Relaxed structures from a DFT study of interstitial O near the interface of SiO2 on 4H-SiC(1-100)

They can include metastable forms and reference structures, such as a clean host or a free molecule. Learned potentials proposed many of the starting structures, and made any amorphous part.

A periodic cell (C80H4O70Si112), relaxed in r2SCAN:
266
Lattice="12.3112 0 0 0 10.0772 0 -0.1149 0.7693 25.09" pbc="T T T"
H 3.036 10.021 0.143
Si 4.536 5.25 0.217
Si 7.631 5.192 0.186
C 4.603 7.139 0.17
C 7.768 7.093 0.193
C 1.488 7.183 0.242
Si 1.489 5.297 0.316
Si 10.762 5.155 0.352
C 10.747 7.046 0.378
Si 6.163 7.787 1.032
Si 3.023 2.788 1.124
C 6.097 4.641 1.114
C 9.162 4.558 1.127
Si 3.061 7.763 1.12
C 6.168 9.697 1.072
Si 0 2.655 1.159
Si 9.215 2.713 1.229
Si 6.157 2.791 1.247
C 0.001 4.542 1.176
C 3.034 4.671 1.203
Si 9.22 7.779 1.194
Si 12.287 7.769 1.186
C 3.056 9.637 1.174
C 12.246 9.646 1.19
C 9.203 9.674 1.165
Si 1.512 0.2 2.035
Si 4.611 0.222 1.975
C 1.541 2.091 2.042
C 4.581 2.121 1.968
Si 7.666 0.218 2.052
Si 10.735 0.201 2.09
C 7.675 2.115 2.106
C 10.764 2.095 2.082
Si 9.19 5.233 2.917
Si 6.125 5.273 2.904
C 9.213 7.13 2.946
C 12.293 7.114 2.945
C 3.061 7.154 2.915
C 6.157 7.165 2.853
Si 12.293 5.213 2.95
Si 3.052 5.265 2.956
Si 1.523 2.72 3.82
Si 4.589 2.732 3.792
Si 10.757 2.72 3.841
C 1.519 4.61 3.848
C 4.597 4.624 3.811
C 7.658 4.623 3.815
C 10.737 4.608 3.819
Si 10.755 7.748 3.836
Si 1.521 7.761 3.824
Si 4.609 7.782 3.777
Si 7.673 7.767 3.809
C 1.512 9.648 3.817
C 10.745 9.638 3.849
C 4.608 9.67 3.776
C 7.674 9.652 3.822
Si 7.679 2.733 3.856
Si -0.022 0.199 4.72
Si 3.061 0.203 4.686
Si 6.134 0.209 4.695
Si 9.21 0.202 4.726
C -0.017 2.097 4.717
C 3.061 2.099 4.692
C 6.126 2.103 4.691
C 9.22 2.1 4.733
Si 1.51 5.242 5.621
Si 4.594 5.247 5.588
Si 10.743 5.242 5.6
Si 7.669 5.25 5.595
C 1.517 7.136 5.608
C 4.604 7.146 5.567
C 7.674 7.142 5.588
C 10.751 7.133 5.61
Si -0.028 2.722 6.49
Si 3.052 2.722 6.471
Si 6.13 2.723 6.463
Si 9.22 2.723 6.503
C 3.058 4.612 6.498
C 6.127 4.612 6.469
C 9.212 4.613 6.49
C 12.273 4.612 6.503
Si -0.026 7.758 6.504
Si 3.064 7.759 6.481
Si 6.138 7.765 6.472
Si 9.213 7.762 6.492
C -0.025 9.646 6.496
C 3.055 9.649 6.471
C 9.216 9.649 6.498
C 6.136 9.652 6.472
C 4.595 2.095 7.33
C 1.506 2.095 7.359
C 7.67 2.097 7.358
C 10.758 2.104 7.405
Si 1.513 10.277 7.373
Si 4.595 10.276 7.352
Si 7.675 10.28 7.37
Si 10.755 10.282 7.396
Si 6.126 5.24 8.239
C 6.147 7.133 8.243
Si 3.057 5.237 8.286
Si 9.213 5.244 8.27
Si 12.265 5.24 8.288
C -0.035 7.133 8.29
C 3.065 7.133 8.27
C 9.214 7.137 8.27
Si 1.492 2.711 9.132
Si 4.597 2.718 9.085
Si 7.667 2.722 9.129
C 7.659 4.609 9.104
Si 4.625 7.746 9.144
C 4.599 9.63 9.121
C 7.682 9.648 9.145
Si 10.756 2.727 9.195
C 1.492 4.601 9.155
C 4.611 4.607 9.172
C 10.731 4.619 9.219
Si 1.516 7.756 9.156
Si 7.678 7.763 9.154
Si 10.733 7.762 9.188
C 1.505 9.643 9.155
C 10.758 9.651 9.177
C 3.056 2.06 9.918
C 6.112 2.083 9.965
C 9.199 2.092 10.029
Si 3.063 10.239 10.011
Si 6.131 10.276 9.998
C -0.011 2.11 10.115
Si -0.021 10.283 10.088
Si 9.218 10.286 10.052
Si 1.484 5.246 10.926
Si 7.649 5.246 10.853
C 1.519 7.137 10.936
C 4.666 7.124 10.931
C 7.682 7.145 10.94
Si 4.649 5.23 10.987
Si 10.72 5.269 11.028
C 10.713 7.162 10.998
Si 3.037 2.709 11.617
Si 6.068 2.685 11.72
Si 9.21 2.695 11.804
C 3.035 4.596 11.751
C 9.122 4.572 11.785
Si 3.112 7.706 11.779
Si -0.029 7.774 11.816
Si 6.174 7.81 11.835
C 3.074 9.578 11.797
C 6.139 9.684 11.767
C 9.22 9.703 11.843
Si -0.014 2.764 11.935
C 6.208 4.559 11.864
C -0.045 4.66 11.938
Si 9.176 7.827 11.882
C -0.02 9.636 11.886
C 4.516 2.097 12.596
C 7.604 2.123 12.639
C 1.612 2.057 12.653
C 10.736 2.095 12.726
Si 1.567 10.229 12.693
Si 4.592 10.284 12.658
Si 7.648 10.334 12.683
Si 10.76 10.298 12.8
O 8.697 4.951 13.159
O 3.285 6.93 13.232
O 12.24 7.114 13.319
Si 7.152 4.455 13.531
Si 2.99 5.34 13.459
O 6.38 7.497 13.464
O 8.972 7.567 13.514
Si 0.079 5.517 13.628
H 10.668 2.486 13.751
O 7.306 2.841 13.893
O 2.12 2.529 13.955
Si 3.764 2.776 14.132
H 4.626 9.824 14.061
O 1.562 5.255 14.204
O 1.711 9.722 14.225
O 7.606 9.72 14.197
O 4.003 4.404 14.334
Si 7.652 8.089 14.345
O 10.809 9.824 14.372
O 11.378 5.105 14.818
O 6.641 5.124 14.874
O 4.195 2.063 15.49
O 2.781 7.729 15.715
Si 1.743 8.984 15.66
O 7.64 7.798 15.937
Si 11.172 9.392 15.898
O 0.219 8.496 15.951
O 11.041 3.07 16.427
Si 11.332 4.664 16.376
Si 6.098 5.145 16.394
O 5.056 6.388 16.467
O 9.936 8.663 16.613
O 11.518 0.589 16.812
Si 3.96 7.506 16.819
O 2.26 10.072 16.76
Si 4.191 2.816 16.924
O 5.484 3.759 16.962
O 2.954 3.846 17.09
O 0.446 4.914 17.146
O 10.112 5.397 17.121
O 4.603 9.001 17.093
O 7.407 5.252 17.286
Si 8.491 8.32 17.258
Si 11.705 2.017 17.463
O 0.944 2.405 17.716
Si 3.57 10.123 17.728
Si 1.534 3.912 17.84
O 4.156 1.548 17.938
Si 8.783 5.493 18.044
O 7.738 9.585 17.997
O 3.185 7.083 18.186
O 8.678 7.109 18.357
O 11.031 2.145 18.919
O 8.854 4.32 19.185
O 3.176 9.559 19.2
O 1.818 4.317 19.377
Si 3.324 7.972 19.537
Si 7.995 10.142 19.538
O 9.58 9.753 19.616
O 7.872 1.727 19.83
O 4.842 7.709 20.032
O 11.705 8.125 20.31
Si 8.554 3.191 20.352
Si 11.294 2.132 20.519
O 2.103 7.562 20.493
O 7 9.235 20.521
Si 10.687 9.342 20.718
Si 1.211 4.318 20.874
O 0.211 3.053 21.012
Si 6.106 7.925 21.016
O 11.564 10.682 21.003
O 9.917 2.735 21.107
O 0.384 5.71 21.063
O 6.998 6.569 21.123
Si 0.61 7.317 21.064
O 7.812 4.11 21.504
O 2.441 4.137 21.95
O 9.704 8.957 21.933
Si 7.818 5.609 22.16
O 9.246 6.413 22.363
O 5.398 7.933 22.474
O 0.571 7.894 22.562
Si 9.377 7.888 23.064
O 2.925 8.834 23.093
Si 2.745 4.5 23.497
O 5.12 10.137 23.549
Si 4.468 8.666 23.551
Si 1.393 8.758 23.635
O 7.292 5.522 23.708
O 0.8 10.293 23.685
O 7.698 0.909 23.804
O 4.118 5.367 23.8
O 10.523 0.869 23.874
O 1.483 5.457 23.896
O 7.992 8.261 23.885
O 5.392 2.403 24.02
H 10.71 5.506 24.033
O 10.645 8.134 24.052
Si 6.156 0.97 24.365
Si 12.007 1.036 24.556
Si 9.098 1.221 24.582
O 2.784 3.26 24.58
O -0.077 2.656 24.77
O 9.149 2.836 24.822
O 6.449 3.07 24.789

A periodic cell (C80H4O70Si112), relaxed in r2SCAN:
266
Lattice="12.3112 0 0 0 10.0772 0 -0.1149 0.7693 25.09" pbc="T T T"
C 4.604 7.187 0.139
Si 4.467 5.272 0.167
C 7.698 7.098 0.19
C 1.508 7.155 0.23
H 3.045 10.018 0.175
Si 1.51 5.266 0.331
Si 10.909 5.082 0.361
C 10.744 6.969 0.352
C 6.023 4.582 1.01
Si 6.132 2.694 1.108
Si 3.052 2.762 1.123
Si 3.064 7.753 1.123
Si 6.142 7.8 1.059
Si 0.032 2.605 1.181
C 9.428 4.399 1.209
C 0.09 4.496 1.224
C 3.041 4.655 1.196
Si 9.206 7.681 1.194
Si 12.29 7.72 1.169
C 3.063 9.617 1.198
C 9.211 9.587 1.185
C 12.263 9.59 1.194
C 6.173 9.667 1.154
Si 9.299 2.578 1.279
Si 1.521 0.163 2.048
Si 4.609 0.204 2.02
C 1.571 2.052 2.045
C 4.587 2.099 1.995
Si 10.759 0.113 2.109
Si 7.684 0.166 2.082
C 10.825 1.987 2.122
C 7.671 2.072 2.051
Si 6.122 5.217 2.841
C 6.157 7.114 2.845
Si 9.206 5.188 2.921
C -0.011 7.071 2.939
C 3.068 7.122 2.913
Si 0.005 5.172 2.969
Si 3.061 5.233 2.954
C 9.22 7.076 2.954
Si 1.54 2.683 3.827
Si 4.596 2.699 3.792
Si 7.673 2.689 3.817
C 4.609 4.59 3.796
C 7.652 4.578 3.779
C 10.753 4.555 3.821
Si 1.526 7.725 3.823
Si 4.614 7.741 3.781
Si 7.677 7.719 3.807
Si 10.763 7.697 3.841
C 1.518 9.611 3.827
C 4.611 9.629 3.8
C 7.684 9.607 3.841
Si 10.776 2.665 3.853
C 1.539 4.573 3.863
C 10.755 9.579 3.867
Si -0.012 0.158 4.729
Si 3.067 0.168 4.7
Si 6.141 0.173 4.704
Si 9.22 0.158 4.732
C 0.001 2.055 4.729
C 3.072 2.064 4.702
C 6.135 2.066 4.685
C 9.219 2.057 4.717
Si 1.524 5.206 5.628
Si 4.606 5.213 5.578
Si 7.669 5.209 5.573
Si 10.753 5.198 5.601
C 1.524 7.101 5.608
C 4.61 7.11 5.569
C 7.678 7.101 5.585
C 10.76 7.087 5.613
Si -0.016 2.688 6.495
Si 3.062 2.69 6.474
Si 6.14 2.689 6.456
Si 9.221 2.687 6.491
C -0.028 4.576 6.505
C 3.072 4.58 6.499
C 6.134 4.577 6.461
C 9.212 4.576 6.477
Si -0.019 7.722 6.505
Si 3.07 7.727 6.482
Si 6.145 7.731 6.47
Si 9.219 7.723 6.488
C -0.017 9.61 6.503
C 3.061 9.615 6.479
C 6.144 9.618 6.477
C 9.224 9.612 6.503
C 4.606 2.063 7.329
C 1.516 2.064 7.364
C 7.676 2.064 7.355
C 10.762 2.072 7.398
Si 1.521 10.246 7.377
Si 4.603 10.246 7.354
Si 7.683 10.248 7.371
Si 10.761 10.249 7.395
Si 6.133 5.212 8.233
C 6.153 7.104 8.242
Si 3.067 5.21 8.284
Si 9.216 5.213 8.261
Si 12.272 5.211 8.287
C -0.028 7.104 8.291
C 3.071 7.105 8.27
C 9.219 7.106 8.267
Si 1.501 2.686 9.132
Si 4.606 2.693 9.083
Si 7.673 2.695 9.124
C 7.664 4.583 9.1
Si 4.631 7.721 9.142
C 4.607 9.604 9.121
C 7.688 9.621 9.145
Si 10.76 2.701 9.188
C 1.501 4.576 9.153
C 4.62 4.582 9.17
C 10.734 4.593 9.212
Si 1.523 7.731 9.155
Si 7.684 7.736 9.151
Si 10.738 7.736 9.184
C 1.512 9.617 9.156
C 10.763 9.625 9.174
C 3.066 2.037 9.918
C 6.12 2.06 9.965
C 9.204 2.07 10.025
Si 3.071 10.217 10.008
Si 6.137 10.253 9.996
Si 9.224 10.263 10.046
C -0.005 2.087 10.108
Si -0.016 10.26 10.079
Si 7.653 5.226 10.848
Si 1.492 5.226 10.92
C 1.526 7.117 10.934
C 4.67 7.105 10.93
C 7.687 7.124 10.937
Si 4.656 5.211 10.984
Si 10.723 5.249 11.021
C 10.717 7.141 10.995
Si 3.046 2.693 11.615
Si 6.075 2.669 11.719
C 3.041 4.58 11.748
Si 9.215 2.68 11.798
C 9.126 4.556 11.781
Si 3.116 7.69 11.777
Si -0.024 7.756 11.81
Si 6.179 7.793 11.83
C 3.082 9.561 11.792
C 6.143 9.667 11.764
C 9.226 9.686 11.836
Si -0.008 2.748 11.926
C 6.212 4.542 11.863
C -0.039 4.643 11.927
Si 9.181 7.809 11.877
C -0.017 9.619 11.873
C 1.618 2.044 12.645
C 4.523 2.082 12.599
C 7.611 2.111 12.636
C 10.742 2.082 12.714
Si 1.569 10.218 12.67
Si 4.596 10.268 12.656
Si 7.654 10.323 12.673
Si 10.767 10.287 12.783
O 8.699 4.938 13.154
O 3.286 6.92 13.234
O 12.245 7.099 13.315
Si 7.155 4.443 13.533
Si 2.992 5.329 13.454
O 6.384 7.485 13.459
O 8.975 7.556 13.511
Si 0.082 5.5 13.614
H 10.674 2.468 13.741
O 7.313 2.829 13.891
O 2.127 2.507 13.95
Si 3.769 2.768 14.131
H 4.627 9.81 14.061
O 1.564 5.239 14.197
O 1.699 9.707 14.196
O 7.612 9.715 14.188
O 4.006 4.397 14.329
Si 7.654 8.086 14.333
O 10.822 9.83 14.356
O 11.372 5.078 14.789
O 6.643 5.117 14.876
O 4.2 2.089 15.507
Si 1.741 9.019 15.648
O 2.778 7.768 15.729
O 7.633 7.817 15.927
Si 11.174 9.431 15.889
O 0.222 8.54 15.97
Si 11.296 4.705 16.362
Si 6.084 5.188 16.39
O 5.053 6.443 16.445
O 10.961 3.124 16.48
O 9.937 8.696 16.586
O 2.261 10.154 16.693
O 11.484 0.642 16.794
Si 3.96 7.553 16.83
Si 4.166 2.865 16.93
O 5.448 3.822 16.98
O 10.084 5.507 17.048
O 2.909 3.872 17.09
O 0.409 4.953 17.134
O 4.584 9.055 17.118
Si 8.486 8.389 17.223
O 7.382 5.311 17.296
Si 11.645 2.055 17.485
O 0.882 2.447 17.731
Si 3.532 10.188 17.707
Si 1.488 3.948 17.839
O 7.759 9.695 17.911
O 4.133 1.601 17.951
Si 8.778 5.591 18.004
O 3.203 7.118 18.201
O 8.662 7.197 18.339
O 10.968 2.143 18.943
O 8.907 4.433 19.148
O 3.04 9.63 19.148
O 1.756 4.356 19.377
Si 7.967 10.285 19.444
Si 3.232 8.059 19.524
O 9.522 9.834 19.632
O 7.846 1.867 19.704
O 4.713 7.894 20.124
Si 8.499 3.315 20.284
O 1.999 7.613 20.434
O 11.626 8.183 20.363
O 6.91 9.455 20.401
Si 11.194 2.183 20.549
Si 10.594 9.393 20.758
Si 1.139 4.348 20.872
O 0.125 3.098 21.014
O 6.926 6.801 20.951
Si 6.051 8.171 20.969
O 11.44 0.668 21.083
O 9.818 2.835 21.104
O 0.32 5.746 21.066
Si 0.542 7.354 21.069
O 7.645 4.246 21.352
O 2.371 4.132 21.939
O 9.601 8.938 21.938
Si 7.593 5.75 22
O 9.053 6.4 22.398
O 5.514 8.348 22.485
O 0.603 7.895 22.577
Si 9.312 7.863 23.078
O 2.95 8.934 23.086
O 6.742 5.776 23.396
Si 2.688 4.484 23.486
Si 1.424 8.768 23.636
Si 4.49 8.915 23.584
O 4.005 5.434 23.747
O 0.807 10.289 23.691
O 4.984 10.481 23.728
O 10.525 0.786 23.891
O 7.668 0.911 23.859
O 1.402 5.381 23.925
O 7.991 8.352 23.932
O 10.626 8.029 24.017
H 10.837 5.404 24.052
Si 6.188 1.115 24.541
Si 12.006 1 24.57
Si 9.105 1.138 24.608
O 2.854 3.242 24.564
O 5.977 2.729 24.72
O -0.072 2.618 24.785
O 9.188 2.743 24.86
Si 7.148 6.068 24.949
O 8.533 5.274 25.066

A periodic cell (C80H4O70Si112, charge -1, net moment 1 μB), relaxed in r2SCAN:
266
Lattice="12.3112 0 0 0 10.0772 0 -0.1149 0.7693 25.09" pbc="T T T"
C 4.619 7.167 0.137
Si 4.466 5.261 0.172
C 7.772 6.934 0.187
C 1.517 7.156 0.234
H 3.051 10.011 0.174
Si 1.485 5.265 0.336
Si 10.835 5.127 0.406
C 10.776 7 0.354
Si 9.09 2.812 0.987
C 5.988 4.569 1.027
Si 6.095 2.677 1.098
Si 3.026 2.754 1.128
Si 3.077 7.747 1.121
Si 6.186 7.718 1.052
C 6.197 9.61 1.146
Si 12.283 2.602 1.175
C 0.055 4.505 1.216
C 3.022 4.65 1.196
Si 9.226 7.649 1.21
Si 12.301 7.744 1.172
C 9.21 9.549 1.191
C 3.064 9.61 1.198
C 12.264 9.608 1.203
C 9.522 4.508 1.452
Si 1.518 0.175 2.045
Si 4.62 0.179 2.009
C 1.543 2.061 2.041
C 4.561 2.076 1.996
C 7.645 2.081 2.001
Si 7.699 0.176 2.058
Si 10.736 0.177 2.09
C 10.749 2.05 2.074
Si 6.132 5.205 2.843
C -0.008 7.083 2.942
C 3.075 7.121 2.915
C 6.168 7.101 2.858
Si -0.004 5.178 2.975
Si 3.061 5.231 2.952
Si 9.242 5.221 3.048
C 9.234 7.098 2.995
Si 1.53 2.688 3.819
Si 4.593 2.693 3.783
Si 7.685 2.691 3.775
Si 10.761 2.681 3.808
C 4.61 4.586 3.8
C 7.655 4.581 3.81
Si 1.531 7.732 3.818
Si 4.624 7.737 3.778
Si 7.684 7.735 3.812
Si 10.774 7.728 3.848
C 1.523 9.617 3.828
C 4.617 9.624 3.8
C 7.687 9.621 3.836
C 1.54 4.58 3.865
C 10.79 4.573 3.909
C 10.761 9.608 3.861
Si -0.011 0.177 4.72
Si 3.071 0.171 4.692
Si 6.147 0.181 4.693
Si 9.224 0.176 4.722
C -0.007 2.069 4.724
C 3.069 2.067 4.702
C 6.141 2.072 4.673
C 9.216 2.07 4.709
Si 1.528 5.214 5.628
Si 4.609 5.214 5.576
Si 7.668 5.214 5.586
Si 10.777 5.213 5.643
C 1.53 7.109 5.612
C 4.615 7.112 5.573
C 7.683 7.11 5.595
C 10.771 7.106 5.629
Si 6.146 2.695 6.442
Si -0.014 2.697 6.486
Si 3.063 2.695 6.468
Si 9.223 2.699 6.477
C -0.009 4.587 6.537
C 3.076 4.586 6.504
C 6.135 4.583 6.473
C 9.218 4.589 6.496
Si -0.011 7.737 6.508
Si 3.076 7.733 6.478
Si 6.15 7.738 6.469
Si 9.225 7.737 6.489
C -0.011 9.623 6.504
C 3.067 9.621 6.48
C 6.148 9.626 6.476
C 9.228 9.625 6.502
C 4.61 2.071 7.327
Si 4.608 10.253 7.348
C 1.519 2.072 7.366
C 7.68 2.075 7.354
C 10.764 2.083 7.398
Si 1.526 10.256 7.372
Si 7.687 10.258 7.364
Si 10.766 10.261 7.389
Si 6.136 5.219 8.235
C 6.157 7.112 8.247
Si -0.026 5.221 8.3
Si 3.072 5.217 8.285
Si 9.22 5.223 8.268
C -0.02 7.115 8.301
C 3.076 7.112 8.274
C 9.224 7.117 8.274
Si 1.506 2.694 9.129
Si 4.611 2.701 9.077
Si 7.677 2.705 9.118
C 7.667 4.592 9.108
Si 4.636 7.729 9.141
C 4.612 9.613 9.122
C 7.693 9.631 9.145
Si 10.764 2.711 9.183
C 1.511 4.584 9.167
C 4.624 4.59 9.177
C 10.74 4.603 9.223
Si 1.53 7.741 9.157
Si 7.688 7.746 9.15
Si 10.745 7.746 9.185
C 1.518 9.627 9.158
C 10.768 9.635 9.175
C 3.072 2.046 9.919
C 6.124 2.069 9.965
C 9.208 2.079 10.026
Si 3.077 10.226 10.006
Si 6.142 10.262 9.993
Si 9.228 10.273 10.043
C -0.001 2.097 10.109
Si -0.011 10.269 10.076
Si 1.5 5.235 10.925
Si 7.657 5.235 10.851
C 1.532 7.126 10.941
C 4.675 7.113 10.933
C 7.691 7.134 10.941
Si 4.66 5.22 10.985
Si 10.728 5.258 11.024
C 10.723 7.151 11
Si 3.052 2.702 11.613
Si 6.08 2.678 11.716
Si 9.219 2.69 11.795
C 3.048 4.589 11.756
C 9.13 4.566 11.787
Si 3.122 7.698 11.78
Si -0.019 7.764 11.813
Si 6.184 7.802 11.83
C 3.087 9.57 11.794
C 6.148 9.677 11.765
C 9.23 9.695 11.836
Si -0.004 2.757 11.922
C 6.217 4.551 11.868
C -0.033 4.652 11.933
Si 9.186 7.818 11.877
C -0.012 9.627 11.874
C 1.623 2.054 12.643
C 4.528 2.091 12.601
C 7.615 2.12 12.637
C 10.746 2.091 12.713
Si 1.573 10.229 12.668
Si 4.602 10.278 12.655
Si 7.659 10.332 12.67
Si 10.771 10.297 12.78
O 8.704 4.944 13.162
O 3.293 6.928 13.238
O -0.062 7.108 13.32
Si 7.159 4.449 13.534
Si 2.997 5.337 13.458
O 6.387 7.494 13.462
O 8.98 7.566 13.513
Si 0.088 5.507 13.618
H 10.679 2.477 13.74
O 7.318 2.835 13.894
O 2.129 2.517 13.95
Si 3.771 2.776 14.131
H 4.633 9.821 14.061
O 1.569 5.25 14.204
O 1.701 9.727 14.199
O 7.617 9.726 14.188
O 4.008 4.405 14.338
Si 7.658 8.096 14.332
O 10.826 9.842 14.355
O 11.379 5.085 14.796
O 6.647 5.12 14.881
O 4.196 2.097 15.51
Si 1.743 9.032 15.646
O 2.782 7.782 15.72
O 7.637 7.826 15.926
Si 11.177 9.439 15.886
O 0.226 8.55 15.968
Si 11.293 4.708 16.367
Si 6.081 5.196 16.391
O 5.05 6.45 16.441
O 10.959 3.127 16.483
O 9.942 8.697 16.58
O 2.262 10.161 16.699
O 11.484 0.648 16.795
Si 3.958 7.562 16.825
Si 4.161 2.872 16.934
O 5.442 3.831 16.982
O 10.076 5.507 17.048
O 2.903 3.875 17.099
O 0.404 4.956 17.143
O 4.585 9.062 17.116
Si 8.491 8.398 17.221
O 7.375 5.324 17.303
Si 11.638 2.059 17.494
O 0.877 2.45 17.738
Si 3.534 10.192 17.712
Si 1.482 3.951 17.852
O 7.769 9.708 17.901
O 4.133 1.606 17.954
Si 8.773 5.597 18.011
O 3.189 7.126 18.188
O 8.668 7.206 18.335
O 10.959 2.142 18.948
O 8.9 4.439 19.15
O 3.046 9.631 19.152
O 1.749 4.358 19.388
Si 7.965 10.293 19.441
Si 3.233 8.056 19.522
O 9.517 9.839 19.637
O 7.838 1.875 19.696
O 4.723 7.879 20.091
Si 8.479 3.326 20.293
O 1.999 7.609 20.426
O 11.631 8.194 20.36
O 6.898 9.462 20.379
Si 11.175 2.186 20.558
Si 10.583 9.388 20.768
Si 1.127 4.353 20.885
O 6.953 6.809 20.912
O 0.107 3.104 21.01
Si 6.057 8.164 20.951
O 11.42 0.67 21.091
O 9.8 2.842 21.104
O 0.312 5.754 21.063
Si 0.543 7.362 21.075
O 7.61 4.251 21.342
O 2.354 4.131 21.947
O 9.581 8.892 21.921
Si 7.556 5.756 22.009
O 9.034 6.362 22.425
O 5.511 8.337 22.454
O 0.611 7.909 22.575
Si 9.312 7.833 23.087
O 2.966 8.903 23.08
O 6.664 5.878 23.358
Si 2.668 4.482 23.501
Si 1.442 8.766 23.646
Si 4.507 8.885 23.584
O 0.849 10.293 23.701
O 5.003 10.446 23.716
O 3.989 5.422 23.752
O 7.689 0.904 23.872
O 1.382 5.385 23.924
O 10.564 10.727 23.878
O 10.637 7.995 24.004
O 8.007 8.307 23.96
H 10.665 5.41 24.107
Si 6.199 1.081 24.545
Si 12.019 0.987 24.571
Si 9.153 1.058 24.608
O 2.829 3.235 24.567
O 5.902 2.675 24.725
O -0.064 2.604 24.771
O 9.415 2.614 24.828
O 8.09 4.501 24.826
Si 7.206 5.834 24.925
